Simulation summary

1. LuPt (Cmcm), on the lattice of YPt: r2SCAN+rVV10 near-Fermi-level density of states (DOS, window half-width ≈ 0.2 eV) 0.603 states/eV per atom, Fermi velocity averaged over the Fermi surface 5.226 10⁵ m/s
2. hexagonal HfZrSbN (P-6m2, hexagonal): MACE-MPA-0 (machine-learned potential) (remark: without LO-TO splitting) highest optical phonon frequency at Γ 405 cm-1
3. Li2HgGeS2Se2 (C2): MS-PBEl formation energy from the elements -0.71 eV atom⁻¹
4. tetragonal BaRhCoAs2 (I-4m2, tetragonal): DFT-HSE06 elastic constant C33 109.6 GPa, elastic constant C44 49.68 GPa, Hill-averaged Poisson ratio 0.246, polycrystalline longitudinal sound velocity 4.591 km s⁻¹, transverse sound velocity vt of the polycrystalline aggregate 2.663 km s⁻¹, θD from the mean sound velocity 324.1 K
5. orthorhombic Ga2AlP3 (C2221, orthorhombic): DFT-r2SCAN calculated band gap Eg 1.90 eV
6. rhombohedral Ta2MoN3 (R32, rhombohedral), +1% uniaxial strain parallel to [0001]: DFT-HSE06 (remark: without LO-TO splitting) highest optical phonon frequency at Γ 592 cm-1
7. trigonal HfZrNbTe6 (P3m1, trigonal), (0001)-plane biaxial strain: +1.6%: HSE03 near-Fermi-level density of states (DOS, window half-width ≈ 0.2 eV) 0.378 states/eV per atom
8. tetragonal Zn2SnSe4 (I-4, tetragonal): r2SCAN+D3(BJ) (remark: doubtful) mean clamped-ion dielectric constant 7.228, directionally averaged long-wavelength refractive index 2.689
9. SrCdO2 (R-3m): DFT-PBEsol (remark: without LO-TO splitting) highest optical phonon frequency at Γ 430 cm-1
10. monoclinic KH2PO3S (Cm, monoclinic): DFT-HSE06 formation energy from the elements -1.61 eV atom⁻¹
11. cubic Cr2Ni (Fd-3m, cubic): AM05 formation energy from the elements 0.27 eV atom⁻¹
12. monoclinic Ga6P3SbAs2 (Cm, monoclinic): DFT-HSE06 V/N 22.5 Å3/atom
13. Mg2SnSiN4 (I-42m), at 8 GPa: DFT-PBEsol calculated band gap Eg 1.58 eV
14. monoclinic Sn2Si3C3 (Pm, monoclinic), (100)-plane biaxial strain: +0.5%: DFT-PBEsol V/N 15.0 Å3/atom
15. tetragonal C2HgN2 (I-42d, tetragonal), at a pressure of 2 GPa: HSEsol calculated band gap Eg 5.81 eV
16. trigonal Ba2TeCl2 (P-3m1, trigonal): DFT (LDA) (remark: without LO-TO splitting) highest optical phonon frequency at Γ 183 cm-1